Simulation summary

We ran r2SCAN on tetragonal EuMnOsP2 (I-4m2) and found that its Vzz(Os) is 9.27 ×10²¹ V/m², its asymmetry parameter η of the Os EFG tensor is 0.33, its magnitude of the Os quadrupole coupling constant is 193 MHz and its highest-frequency Os NQR line is 98.2 MHz.